DFT results

Y$_6$Ni$_2$Sb in Immm, #71
functional: r²SCAN
colour CIELAB (L*): 75
colour CIELAB (a*): 3
colour CIELAB (b*): 0.00
colour CIELAB (C*): 3

LaScPt2Ga in I-4m2
functional: r²SCAN
colour CIELAB (L*): 74
colour CIELAB (a*): -1
colour CIELAB (b*): 15
colour CIELAB (C*): 15

Pd$_6$AuH$_3$ in P1, #1
functional: r²SCAN
colour CIELAB (L*): 82
colour CIELAB (a*): 0.00
colour CIELAB (b*): 4
colour CIELAB (C*): 4

PrFeSi in P4/nmm, #129
functional: r²SCAN
colour CIELAB (L*): 72
colour CIELAB (a*): 1
colour CIELAB (b*): 2
colour CIELAB (C*): 2

Ba$_3$AgAs$_4$ in Immm, #71
functional: r2SCAN+rVV10
colour CIELAB (L*): 63
colour CIELAB (a*): 8
colour CIELAB (b*): 0.00
colour CIELAB (C*): 8

MgPd$_2$ in Pnma, #62
functional: r²SCAN
colour CIELAB (L*): 82
colour CIELAB (a*): 0.00
colour CIELAB (b*): 5
colour CIELAB (C*): 5

Zr$_3$Si in I4/mmm, #139
functional: r²SCAN
colour CIELAB (L*): 78
colour CIELAB (a*): 1
colour CIELAB (b*): 4
colour CIELAB (C*): 4

MgPd$_3$B in C2, #5
functional: r²SCAN
colour CIELAB (L*): 79
colour CIELAB (a*): 1
colour CIELAB (b*): 5
colour CIELAB (C*): 5

ScMgNi$_4$ in F-43m, #216
functional: r²SCAN
colour CIELAB (L*): 81
colour CIELAB (a*): 0.00
colour CIELAB (b*): 11
colour CIELAB (C*): 11

Sc$_3$As$_2$Se in Immm, #71
functional: r²SCAN
colour CIELAB (L*): 64
colour CIELAB (a*): 0.00
colour CIELAB (b*): -3
colour CIELAB (C*): 3

La5AuTe4 in I4/m
functional: r2SCAN+rVV10
colour CIELAB (L*): 52
colour CIELAB (a*): 10
colour CIELAB (b*): -4
colour CIELAB (C*): 11

Ca2Cu3ZnGa4 in P-4m2
functional: r²SCAN
colour CIELAB (L*): 88
colour CIELAB (a*): -4
colour CIELAB (b*): 8
colour CIELAB (C*): 9